Calculated properties

1. beta-Si3N4, N-site B, 2c (on the threefold axis) N site, neutral, B relaxed off the site, 1e20 defects/cm³: HSE06 (partly with r2SCAN force constants) + T-matrix and Boltzmann transport (remark: the same calculation in r2SCAN missed its lab check; this method makes the pure crystal's conductivity far too high) average defect scattering rate of 2 THz phonons from the force-constant difference alone 0.36 ns⁻¹, average defect scattering rate of 3 THz phonons from the force-constant difference alone 5.1 ns⁻¹, average defect scattering rate of 4 THz phonons from the force-constant difference alone 5.2 ns⁻¹, average defect scattering rate of 6 THz phonons from the force-constant difference alone 94 ns⁻¹, average defect scattering rate of 8 THz phonons from the force-constant difference alone 100 ns⁻¹, average defect scattering rate of 12 THz phonons from the force-constant difference alone 98 ns⁻¹
2. alpha-Al2O3, Al-site W, neutral, 3 unpaired electrons, 1e20 defects/cm³: HSE06 (partly with r2SCAN force constants) + T-matrix and Boltzmann transport (remark: the same calculation in r2SCAN missed its lab check; leaves out scattering by the defect's spin or reorientation) average defect scattering rate of 2 THz phonons from the force-constant difference alone 0.47 ns⁻¹, average defect scattering rate of 3 THz phonons from the force-constant difference alone 2.4 ns⁻¹, average defect scattering rate of 4 THz phonons from the force-constant difference alone 7.6 ns⁻¹, average defect scattering rate of 6 THz phonons from the force-constant difference alone 35 ns⁻¹, average defect scattering rate of 8 THz phonons from the force-constant difference alone 57 ns⁻¹, average defect scattering rate of 12 THz phonons from the force-constant difference alone 110 ns⁻¹
3. β-SiC, Si-site Pt, charge +2, no free-carrier scattering, 1e20 defects/cm³: PBEsol (partly with r2SCAN force constants) + T-matrix and Boltzmann transport (remark: the same calculation in r2SCAN missed its lab check on dopants that give free carriers; the defect's scattering is probably a little low; from a small supercell, whose images affect the defect strongly) average defect scattering rate of 2 THz phonons from the force-constant difference alone 0.082 ns⁻¹, average defect scattering rate of 3 THz phonons from the force-constant difference alone 0.46 ns⁻¹, average defect scattering rate of 4 THz phonons from the force-constant difference alone 1.6 ns⁻¹, average defect scattering rate of 6 THz phonons from the force-constant difference alone 15 ns⁻¹, average defect scattering rate of 8 THz phonons from the force-constant difference alone 120 ns⁻¹, average defect scattering rate of 12 THz phonons from the force-constant difference alone 61 ns⁻¹
4. zincblende AlP [F-43m], P-site Sn, charge -1, no free-carrier scattering, 1e20 defects/cm³: PBEsol (partly with r2SCAN force constants) + T-matrix and Boltzmann transport (remark: the same calculation in r2SCAN missed its lab check on dopants that give free carriers; the defect's scattering is probably a little low) average defect scattering rate of 1 THz phonons from the force-constant difference alone 0.075 ns⁻¹, average defect scattering rate of 1.5 THz phonons from the force-constant difference alone 0.46 ns⁻¹, average defect scattering rate of 2 THz phonons from the force-constant difference alone 2.1 ns⁻¹, average defect scattering rate of 3 THz phonons from the force-constant difference alone 71 ns⁻¹, average defect scattering rate of 4 THz phonons from the force-constant difference alone 100 ns⁻¹, average defect scattering rate of 6 THz phonons from the force-constant difference alone 63 ns⁻¹
5. MgO [Fm-3m], Mg-site As, charge +1, no free-carrier scattering, 1e20 defects/cm³: PBEsol (partly with r2SCAN force constants) + T-matrix and Boltzmann transport (remark: the same calculation in r2SCAN missed its lab check on dopants that give free carriers; the defect's scattering is probably a little low) average defect scattering rate of 2 THz phonons from the force-constant difference alone 0.089 ns⁻¹, average defect scattering rate of 3 THz phonons from the force-constant difference alone 0.43 ns⁻¹, average defect scattering rate of 4 THz phonons from the force-constant difference alone 1.5 ns⁻¹, average defect scattering rate of 6 THz phonons from the force-constant difference alone 38 ns⁻¹, average defect scattering rate of 8 THz phonons from the force-constant difference alone 77 ns⁻¹, average defect scattering rate of 12 THz phonons from the force-constant difference alone 130 ns⁻¹
6. wurtzite AlN, Al-site Ta, neutral, 2 unpaired electrons, 1e20 defects/cm³: HSE06 (partly with r2SCAN force constants) + T-matrix and Boltzmann transport (remark: the same calculation in r2SCAN missed its lab check; leaves out scattering by the defect's spin or reorientation) average defect scattering rate of 2 THz phonons from the force-constant difference alone 0.47 ns⁻¹, average defect scattering rate of 3 THz phonons from the force-constant difference alone 2.6 ns⁻¹, average defect scattering rate of 4 THz phonons from the force-constant difference alone 9.8 ns⁻¹, average defect scattering rate of 6 THz phonons from the force-constant difference alone 110 ns⁻¹, average defect scattering rate of 8 THz phonons from the force-constant difference alone 89 ns⁻¹, average defect scattering rate of 12 THz phonons from the force-constant difference alone 55 ns⁻¹
7. bixbyite In2O3, In-site W, C2-symmetric In site, charge +3, no free-carrier scattering, 1e20 defects/cm³: PBEsol (partly with r2SCAN force constants) + T-matrix and Boltzmann transport (remark: the same calculation in r2SCAN missed its lab check on dopants that give free carriers; the defect's scattering is probably a little low) average defect scattering rate of 0.5 THz phonons from the force-constant difference alone 0.087 ns⁻¹, average defect scattering rate of 1 THz phonons from the force-constant difference alone 1.3 ns⁻¹, average defect scattering rate of 1.5 THz phonons from the force-constant difference alone 6.2 ns⁻¹, average defect scattering rate of 2 THz phonons from the force-constant difference alone 24 ns⁻¹, average defect scattering rate of 3 THz phonons from the force-constant difference alone 110 ns⁻¹, average defect scattering rate of 4 THz phonons from the force-constant difference alone 110 ns⁻¹
8. zincblende GaP [F-43m], Ga-site Al, neutral, 1e20 defects/cm³: PBEsol (partly with r2SCAN force constants) + T-matrix and Boltzmann transport (remark: the same calculation in r2SCAN missed its lab check) average defect scattering rate of 0.5 THz phonons from the force-constant difference alone 0.00014 ns⁻¹, average defect scattering rate of 1 THz phonons from the force-constant difference alone 0.0028 ns⁻¹, average defect scattering rate of 1.5 THz phonons from the force-constant difference alone 0.021 ns⁻¹, average defect scattering rate of 2 THz phonons from the force-constant difference alone 0.11 ns⁻¹, average defect scattering rate of 3 THz phonons from the force-constant difference alone 1.8 ns⁻¹
9. diamond cubic Si [Fd-3m], interstitial W, neutral, 1e20 defects/cm³: PBEsol (partly with r2SCAN force constants) + T-matrix and Boltzmann transport (remark: the same calculation in r2SCAN missed its lab check; from a small supercell, whose images affect the defect strongly) average defect scattering rate of 1 THz phonons from the force-constant difference alone 0.031 ns⁻¹, average defect scattering rate of 1.5 THz phonons from the force-constant difference alone 0.21 ns⁻¹, average defect scattering rate of 2 THz phonons from the force-constant difference alone 1.2 ns⁻¹, average defect scattering rate of 3 THz phonons from the force-constant difference alone 110 ns⁻¹, average defect scattering rate of 4 THz phonons from the force-constant difference alone 140 ns⁻¹, average defect scattering rate of 6 THz phonons from the force-constant difference alone 170 ns⁻¹
10. BN [F-43m], interstitial As, charge -1, no free-carrier scattering, 1e20 defects/cm³: r2SCAN + T-matrix and Boltzmann transport (remark: this method missed its lab check on dopants that give free carriers; the defect's scattering is probably a little low) average defect scattering rate of 3 THz phonons from the force-constant difference alone 0.19 ns⁻¹, average defect scattering rate of 4 THz phonons from the force-constant difference alone 0.67 ns⁻¹, average defect scattering rate of 6 THz phonons from the force-constant difference alone 5.1 ns⁻¹, average defect scattering rate of 8 THz phonons from the force-constant difference alone 55 ns⁻¹, average defect scattering rate of 12 THz phonons from the force-constant difference alone 150 ns⁻¹, average defect scattering rate of 16 THz phonons from the force-constant difference alone 160 ns⁻¹
11. AlSb [F-43m], Sb-site Te, charge +1, no free-carrier scattering, 1e20 defects/cm³: PBEsol (partly with r2SCAN force constants) + T-matrix and Boltzmann transport (remark: the same calculation in r2SCAN missed its lab check on dopants that give free carriers; the defect's scattering is probably a little low) average defect scattering rate of 0.5 THz phonons from the force-constant difference alone 0.0021 ns⁻¹, average defect scattering rate of 1 THz phonons from the force-constant difference alone 0.050 ns⁻¹, average defect scattering rate of 1.5 THz phonons from the force-constant difference alone 1.6 ns⁻¹, average defect scattering rate of 2 THz phonons from the force-constant difference alone 8.0 ns⁻¹, average defect scattering rate of 3 THz phonons from the force-constant difference alone 3.1 ns⁻¹
12. zincblende BAs, B-site Mo, charge +1, 2 unpaired electrons, no free-carrier scattering, 1e20 defects/cm³: r2SCAN + T-matrix and Boltzmann transport (remark: this method missed its lab check on dopants that give free carriers; leaves out scattering by the defect's spin or reorientation) average defect scattering rate of 1.5 THz phonons from the force-constant difference alone 0.79 ns⁻¹, average defect scattering rate of 2 THz phonons from the force-constant difference alone 3.0 ns⁻¹, average defect scattering rate of 3 THz phonons from the force-constant difference alone 48 ns⁻¹, average defect scattering rate of 4 THz phonons from the force-constant difference alone 140 ns⁻¹, average defect scattering rate of 6 THz phonons from the force-constant difference alone 79 ns⁻¹, average defect scattering rate of 8 THz phonons from the force-constant difference alone 46 ns⁻¹
13. zincblende InAs [F-43m], As-site Se, charge +1, no free-carrier scattering, 1e20 defects/cm³: PBEsol (partly with r2SCAN force constants) + T-matrix and Boltzmann transport (remark: the same calculation in r2SCAN missed its lab check on dopants that give free carriers; the defect's scattering is probably a little low; the host's gap nearly or wholly closes in this functional) average defect scattering rate of 0.5 THz phonons from the force-constant difference alone 0.0086 ns⁻¹, average defect scattering rate of 1 THz phonons from the force-constant difference alone 0.81 ns⁻¹, average defect scattering rate of 1.5 THz phonons from the force-constant difference alone 13 ns⁻¹, average defect scattering rate of 2 THz phonons from the force-constant difference alone 5.4 ns⁻¹
14. β-Ga2O3 [C2/m], O-site As, threefold (two tetrahedral Ga neighbors) O site, charge -1, As relaxed off the site, no free-carrier scattering, 1e20 defects/cm³: r2SCAN + T-matrix and Boltzmann transport (remark: this method missed its lab check on dopants that give free carriers; the defect's scattering is probably a little low) average defect scattering rate of 1.5 THz phonons from the force-constant difference alone 8.2 ns⁻¹, average defect scattering rate of 2 THz phonons from the force-constant difference alone 55 ns⁻¹, average defect scattering rate of 3 THz phonons from the force-constant difference alone 120 ns⁻¹, average defect scattering rate of 4 THz phonons from the force-constant difference alone 110 ns⁻¹, average defect scattering rate of 6 THz phonons from the force-constant difference alone 110 ns⁻¹
15. zincite (ZnO), Zn-site Ni, charge +1, 3 unpaired electrons, no free-carrier scattering, 1e20 defects/cm³: r2SCAN + T-matrix and Boltzmann transport (remark: this method missed its lab check on dopants that give free carriers; the defect's scattering is probably a little low; leaves out scattering by the defect's spin or reorientation; the longest shear waves are probably too slow) average defect scattering rate of 0.5 THz phonons from the force-constant difference alone 0.0077 ns⁻¹, average defect scattering rate of 1 THz phonons from the force-constant difference alone 0.10 ns⁻¹
16. ZnInGaO4 [R3m], Sb on Zn's site, ordered model, charge +3, no free-carrier scattering, 1e20 defects/cm³: PBEsol (partly with r2SCAN force constants) + T-matrix and Boltzmann transport (remark: the same calculation in r2SCAN missed its lab check on dopants that give free carriers; the defect's scattering is probably a little low; the real, disordered material conducts heat much less well) average defect scattering rate of 0.5 THz phonons from the force-constant difference alone 0.071 ns⁻¹, average defect scattering rate of 1 THz phonons from the force-constant difference alone 1.2 ns⁻¹, average defect scattering rate of 1.5 THz phonons from the force-constant difference alone 7.8 ns⁻¹, average defect scattering rate of 2 THz phonons from the force-constant difference alone 59 ns⁻¹, average defect scattering rate of 3 THz phonons from the force-constant difference alone 63 ns⁻¹, average defect scattering rate of 4 THz phonons from the force-constant difference alone 91 ns⁻¹